Computed values

Compound & Space group & Case & Functional & Result \\
\hline
MnFeAs & P-62m & - & r²SCAN+DMFT at 600 K with a fixed double counting & relative change in resistivity for a tenfold reduction in the assumed scattering rate 1 %; S²σ (paramagnetic, DMFT, T = 600 K) 0.1 μW/(cm K²); κe(600 K) from paramagnetic DMFT 6.4 W/mK \\
Fe3Co4Ge2 & P-3m1 & - & r²SCAN+DMFT at 600 K with a fixed double counting & relative change in resistivity for a tenfold reduction in the assumed scattering rate 6 %; S²σ (paramagnetic, DMFT, T = 600 K) 0.9 μW/(cm K²); κe(600 K) from paramagnetic DMFT 10.2 W/mK \\
Mn3Fe3Ga2 & P-6m2 & double counting: fixed, bands: r2scan, kelvin: 600 & r²SCAN+DMFT at 600 K with a fixed double counting & relative change in resistivity for a tenfold reduction in the assumed scattering rate 1 %; S²σ (paramagnetic, DMFT, T = 600 K) 0.0 μW/(cm K²); electron thermal conductivity at 600 K from dynamical mean-field theory 9.3 W/mK \\
MnCo4Ga5 & P4/mmm & - & r²SCAN+DMFT at 600 K with a fixed double counting & relative change in resistivity for a tenfold reduction in the assumed scattering rate 29 %; κe(600 K) from paramagnetic DMFT 13.7 W/mK \\
CaFeO3 & Pnma & double counting: following, bands: pbesol, kelvin: 600 & PBEsol+DMFT at 600 K & relative change in resistivity for a tenfold reduction in the assumed scattering rate 5 %; S²σ (paramagnetic, DMFT, T = 600 K) 0.0 μW/(cm K²); κe(600 K) from paramagnetic DMFT 2.7 W/mK \\
Mn3Sn2 & Pnma & - & r²SCAN+DMFT at 600 K with a fixed double counting & relative change in resistivity for a tenfold reduction in the assumed scattering rate 1 %; S²σ (paramagnetic, DMFT, T = 600 K) 0.1 μW/(cm K²); κe(600 K) from paramagnetic DMFT 6.5 W/mK \\
Fe6Co & R-3m & - & r²SCAN+DMFT at 600 K with a fixed double counting & relative change in resistivity for a tenfold reduction in the assumed scattering rate 12 %; S²σ (paramagnetic, DMFT, T = 600 K) 0.0 μW/(cm K²); κe(600 K) from paramagnetic DMFT 21.3 W/mK \\
VMn2B4 & Immm & - & r²SCAN+DMFT at 600 K with a fixed double counting & relative change in resistivity for a tenfold reduction in the assumed scattering rate 18 %; S²σ (paramagnetic, DMFT, T = 600 K) 0.1 μW/(cm K²); κe(600 K) from paramagnetic DMFT 15.8 W/mK \\
HfMoMn & Imma & - & r²SCAN+DMFT at 600 K with a fixed double counting & relative change in resistivity for a tenfold reduction in the assumed scattering rate 58 % \\
Fe8In2Sn & C2/m & - & r²SCAN+DMFT at 600 K with a fixed double counting & relative change in resistivity for a tenfold reduction in the assumed scattering rate 2 %; S²σ (paramagnetic, DMFT, T = 600 K) 0.0 μW/(cm K²); κe(600 K) from paramagnetic DMFT 8.9 W/mK \\
Mn17Fe12 & I-43m & - & r²SCAN+DMFT at 600 K with a fixed double counting & relative change in resistivity for a tenfold reduction in the assumed scattering rate 2 %; S²σ (paramagnetic, DMFT, T = 600 K) 0.2 μW/(cm K²); κe(600 K) from paramagnetic DMFT 11.2 W/mK \\
Heusler Co2MnGa & Fm-3m & - & r²SCAN+DMFT at 600 K with a fixed double counting & relative change in resistivity for a tenfold reduction in the assumed scattering rate 12 %; κe(600 K) from paramagnetic DMFT 7.8 W/mK \\